First-principles data

Q: What does r²SCAN give for ScRh2Ge2 [I4/mmm]?
A: The resistivity times mean free path along worst axis is 20.1 ×10⁻¹⁶ Ω m².